First-principles data

| Formula | Space group | System | Functional | Remark | Result |
|---|---|---|---|---|---|
| BeSiAsP(012) surface | I2_12_12_1, No. 24 | - | the study of adsorption in HSE06 (starting from r²SCAN's structures) | - | hybrid-DFT (HSE06) adsorption energy for *O -0.02 eV |
| TiNb3C4 | Cmmm | (201) surface | the study of adsorption in HSE06 (starting from r²SCAN's structures) | - | hybrid-DFT (HSE06) adsorption energy for *O 0.607 eV |
| tetragonal W5Si3(101) surface | - | - | the study of adsorption in HSE06 (starting from r²SCAN's structures) | - | hybrid-DFT (HSE06) adsorption energy for *O -1.221 eV |
| Y3CuGe3 | Imm2 | (001) surface | the study of adsorption in HSE06 (starting from r²SCAN's structures) | - | hybrid-DFT (HSE06) adsorption energy for *O -1.409 eV |
| chalcopyrite SnZnAs2(001) surface | - | - | the study of adsorption in HSE06 (starting from r²SCAN+rVV10's structures) | - | hybrid-DFT (HSE06) adsorption energy for *O 1.06 eV; hybrid-DFT (HSE06) adsorption energy for *S -0.19 eV; E_ads(O) − E_ads(S) (HSE06) 1.254 eV |
| MgZn2-type Ni3W2Si(11-20) surface | - | - | the study of adsorption in HSE06 (starting from r²SCAN's structures) | - | hybrid-DFT (HSE06) adsorption energy for *O -1.449 eV |
| Ge4Te3S(11-20) surface | R3m, No. 160 | - | the study of adsorption in HSE06 (starting from r²SCAN+rVV10's structures) | - | hybrid-DFT (HSE06) adsorption energy for *O 1.20 eV; hybrid-DFT (HSE06) adsorption energy for *S 0.52 eV; E_ads(O) − E_ads(S) (HSE06) 0.68 eV |
| Sc2GeP(111) surface | Cmcm, No. 63 | - | the study of adsorption in HSE06 (starting from r²SCAN's structures) | - | hybrid-DFT (HSE06) adsorption energy for *O -1.06 eV; hybrid-DFT (HSE06) adsorption energy for *S -1.72 eV; E_ads(O) − E_ads(S) (HSE06) 0.66 eV |
| Ta2Ge | I4/mcm | (112) surface | the study of adsorption in HSE06 (starting from r²SCAN's structures) | - | hybrid-DFT (HSE06) adsorption energy for *O -2.587 eV |
| Cu2CdSnSe2S2 | C2 | (100) surface, slab: large | the study of adsorption in HSE06 (starting from r²SCAN+rVV10's structures) | - | hybrid-DFT (HSE06) adsorption energy for *O 2.63 eV; hybrid-DFT (HSE06) adsorption energy for *S 1.30 eV; E_ads(O) − E_ads(S) (HSE06) 1.332 eV |
| W3V4(001) surface | I4/mmm, No. 139 | - | the study of adsorption in HSE06 (starting from r²SCAN's structures) | - | hybrid-DFT (HSE06) adsorption energy for *O -2.627 eV |
| InZn3CuS5(101) surface | C222_1, No. 20 | - | the study of adsorption in HSE06 (starting from r²SCAN's structures) | - | hybrid-DFT (HSE06) adsorption energy for *O 2.52 eV; hybrid-DFT (HSE06) adsorption energy for *S 0.90 eV; E_ads(O) − E_ads(S) (HSE06) 1.611 eV |
| Ti3HfN2(010) surface | Amm2, No. 38 | - | the study of adsorption in HSE06 (starting from r²SCAN's structures) | - | hybrid-DFT (HSE06) adsorption energy for *O -3.08 eV |
| Ag4Cu3(0001) surface | R-3m, No. 166 | - | the study of adsorption in HSE06 (starting from r²SCAN's structures) | - | hybrid-DFT (HSE06) adsorption energy for *O 2.76 eV; adsorption energy E_ads of OH calculated with the HSE06 hybrid functional 0.91 eV; HSE06 adsorption energy difference E_ads(O) − E_ads(OH) 1.86 eV |
| chalcopyrite InLiTe2(110) surface | I-42d, No. 122 | - | the study of adsorption in HSE06 (starting from r²SCAN's structures) | - | hybrid-DFT (HSE06) adsorption energy for *O 1.49 eV |
| zinc blende GaP(110) surface | - | - | the study of adsorption in HSE06 (starting from r²SCAN's structures) | - | hybrid-DFT (HSE06) adsorption energy for *O 1.01 eV; hybrid-DFT (HSE06) adsorption energy for *S 0.07 eV; E_ads(O) − E_ads(S) (HSE06) 0.94 eV |
| Al2SbAs | I-42d | (102) surface | the study of adsorption in HSE06 (starting from r²SCAN's structures) | - | hybrid-DFT (HSE06) adsorption energy for *O 0.16 eV; hybrid-DFT (HSE06) adsorption energy for *S -0.33 eV; E_ads(O) − E_ads(S) (HSE06) 0.50 eV |
| InZn2AgTe4(102) surface | I-42m, No. 121 | - | the study of adsorption in HSE06 (starting from r²SCAN+rVV10's structures) | - | hybrid-DFT (HSE06) adsorption energy for *O 2.10 eV; hybrid-DFT (HSE06) adsorption energy for *S 0.75 eV; E_ads(O) − E_ads(S) (HSE06) 1.35 eV |
| CdMg3Te4(001) surface | P-4m2, No. 115 | - | the study of adsorption in HSE06 (starting from r²SCAN+rVV10's structures) | - | hybrid-DFT (HSE06) adsorption energy for *O 1.70 eV; hybrid-DFT (HSE06) adsorption energy for *S 0.62 eV; E_ads(O) − E_ads(S) (HSE06) 1.09 eV |
| CaB4 | Pnma | (210) surface | the study of adsorption in HSE06 (starting from r²SCAN's structures) | - | hybrid-DFT (HSE06) adsorption energy for *O -2.32 eV; hybrid-DFT (HSE06) adsorption energy for *S -2.05 eV; E_ads(O) − E_ads(S) (HSE06) -0.268 eV |
| BeCoTa4(211) surface | I422, No. 97 | - | the study of adsorption in HSE06 (starting from r²SCAN's structures) | on one of two sides that nearly tie | hybrid-DFT (HSE06) adsorption energy for *O -2.606 eV |
| rock salt ZrN(100) surface | Fm-3m, No. 225 | slab: large | the study of adsorption in HSE06 (starting from r²SCAN's structures) | - | hybrid-DFT (HSE06) adsorption energy for *O -0.834 eV |
| AlAgGeSe4(001) surface | I-4, No. 82 | - | the study of adsorption in HSE06 (starting from r²SCAN+rVV10's structures) | - | hybrid-DFT (HSE06) adsorption energy for *O 1.51 eV; hybrid-DFT (HSE06) adsorption energy for *S 1.11 eV; E_ads(O) − E_ads(S) (HSE06) 0.39 eV |
| Pb2SeS(10-14) surface | R-3m, No. 166 | - | the study of adsorption in HSE06 (starting from r²SCAN+rVV10's structures) | - | hybrid-DFT (HSE06) adsorption energy for *O 2.25 eV; hybrid-DFT (HSE06) adsorption energy for *S 0.72 eV; E_ads(O) − E_ads(S) (HSE06) 1.53 eV |
| VNb2B6(10-13) surface | P6/mmm, No. 191 | - | the study of adsorption in HSE06 (starting from r²SCAN's structures) | - | hybrid-DFT (HSE06) adsorption energy for *O -1.285 eV |
| Ga8SbAs7(110) surface | F-43m, No. 216 | - | the study of adsorption in HSE06 (starting from r²SCAN's structures) | on one of two sides that nearly tie | hybrid-DFT (HSE06) adsorption energy for *O 1.10 eV; hybrid-DFT (HSE06) adsorption energy for *S 0.10 eV; E_ads(O) − E_ads(S) (HSE06) 1.00 eV |
| Zn2TeS(110) surface | I-42d, No. 122 | - | the study of adsorption in HSE06 (starting from r²SCAN+rVV10's structures) | - | hybrid-DFT (HSE06) adsorption energy for *O 2.01 eV; hybrid-DFT (HSE06) adsorption energy for *S 0.62 eV; E_ads(O) − E_ads(S) (HSE06) 1.40 eV |
| Be2MgSe3(010) surface | Cmc2_1, No. 36 | - | the study of adsorption in HSE06 (starting from r²SCAN+rVV10's structures) | - | hybrid-DFT (HSE06) adsorption energy for *O 1.43 eV; hybrid-DFT (HSE06) adsorption energy for *S 0.49 eV; E_ads(O) − E_ads(S) (HSE06) 0.94 eV |
| zinc-blende ZnS | F-43m | (110) surface | the study of adsorption in HSE06 (starting from r²SCAN's structures) | - | hybrid-DFT (HSE06) adsorption energy for *O 2.56 eV; hybrid-DFT (HSE06) adsorption energy for *S 1.05 eV; E_ads(O) − E_ads(S) (HSE06) 1.51 eV |
| B20 RuGe(110) surface | P2_13, No. 198 | - | the study of adsorption in HSE06 (starting from r²SCAN+rVV10's structures) | - | hybrid-DFT (HSE06) adsorption energy for *O 0.13 eV; hybrid-DFT (HSE06) adsorption energy for *S -2.08 eV; E_ads(O) − E_ads(S) (HSE06) 2.21 eV |
| NaCl-type ThN(100) surface | - | slab: large | the study of adsorption in HSE06 (starting from r²SCAN's structures) | - | hybrid-DFT (HSE06) adsorption energy for *O -1.957 eV |
| In3AgAs2Te2(100) surface | P-4m2, No. 115 | - | the study of adsorption in HSE06 (starting from r²SCAN+rVV10's structures) | on one of two sides that nearly tie | hybrid-DFT (HSE06) adsorption energy for *O 1.47 eV; hybrid-DFT (HSE06) adsorption energy for *S 0.26 eV; E_ads(O) − E_ads(S) (HSE06) 1.209 eV |